Simulation summary

YIr2(110) [Fd-3m] deposited on NbSb2(20-1) [C2/m] by r²SCAN+rVV10 => separation work 3.05 J/m^2, d_min (film–substrate) 2.53 angstrom, work function of YIr2 minus that of NbSb2 -0.28 eV
GeO2(101) [P42/mnm] deposited on Be2C(111) [Fm-3m] by r²SCAN+rVV10 => separation work 1.15 J/m^2, d_min (film–substrate) 1.58 angstrom, interfacial dipole shift 2.41 eV
Au(001) on BN(110) (zinc blende structure) by r²SCAN+rVV10 (remark: this method failed its lab check) => ideal work of separation (W_sep) 0.66 J/m^2, adhesion work (no more than twice the surface energy of the metal) 0.66 J/m^2, contact angle (CA) 122 degrees [experiment: Au on BN (cubic): work of adhesion = 0.189 J/m² (polycrystal, liquid metal, high pressure high temperature contact, from solidified droplets, wetting angle)]
Pt(111) on NaTaO3(120) (orthorhombic perovskite structure) by r²SCAN+rVV10 (remark: this method failed a lab check: a work of adhesion's change between two substrates) => ideal work of separation (W_sep) 0.88 J/m^2, adhesion work (no more than twice the surface energy of the metal) 0.88 J/m^2, contact angle (CA) 125 degrees
NiGe(001) [Pnma] deposited on GaN(11-20) [P63mc] by r²SCAN+rVV10 (remark: this method failed a lab check: work of separation) => separation work 2.00 J/m^2
PdGa(110) [P213] deposited on GeTe(11-20) [R3m] by r²SCAN+rVV10 (remark: this method failed a lab check: work of separation) => separation work 1.56 J/m^2
Cs2P3(001) [Fmmm] deposited on ZnWO4(010) [P2/c] by r²SCAN+rVV10 => separation work 0.30 J/m^2, d_min (film–substrate) 3.12 angstrom, interfacial dipole shift -2.78 eV
SrSn2As2(0001) [R-3m] deposited on SrTa2O6(101) [Pnma] by r²SCAN+rVV10 (remark: this method failed a lab check: work of separation) => separation work 0.41 J/m^2
Sb(0001) in contact with TiO2(001) (brookite structure) by r²SCAN+rVV10 (remark: this method failed a lab check: a work of adhesion's change between two substrates) => ideal work of separation (W_sep) 0.29 J/m^2, adhesion work (no more than twice the surface energy of the metal) 0.29 J/m^2, contact angle (CA) 91 degrees
Pd(111) in contact with Zr-terminated SrZrO3(101) (orthorhombic perovskite structure) by r²SCAN+rVV10 (remark: this method failed a lab check: a work of adhesion's change between two substrates) => ideal work of separation (W_sep) 1.42 J/m^2, adhesion work (no more than twice the surface energy of the metal) 1.42 J/m^2, contact angle (CA) 104 degrees
P4/mmm NbRu(101) on Pm-3m BaZrO3(100) by r²SCAN+rVV10 (remark: this method failed a lab check: work of separation) => separation work 2.31 J/m^2
CuInTe2(110) [I-42d] deposited on GaN(110) [F-43m] by r²SCAN+rVV10 => separation work 1.01 J/m^2, d_min (film–substrate) 1.99 angstrom, interfacial dipole shift 0.04 eV
P63/mmc Ti2GaC(0001) on P63/mmc InSe(0001) by r²SCAN+rVV10 (remark: this method failed a lab check: work of separation) => separation work 2.47 J/m^2
Ti5Al2C3(0001) [R-3m] deposited on LiTl(111) [Pm-3m] by r²SCAN+rVV10 => separation work 2.53 J/m^2, d_min (film–substrate) 2.83 angstrom, work function of Ti5Al2C3 minus that of LiTl 0.78 eV
Ni3Si(110) [Pm-3m] deposited on HfO2(110) [Fm-3m] by r²SCAN+rVV10 (remark: this method failed a lab check: work of separation) => separation work 2.84 J/m^2
Fm-3m ScSe(100) on Pm-3m HfRu(111) by r²SCAN+rVV10 => separation work 2.85 J/m^2, d_min (film–substrate) 2.44 angstrom, work function of ScSe minus that of HfRu -1.16 eV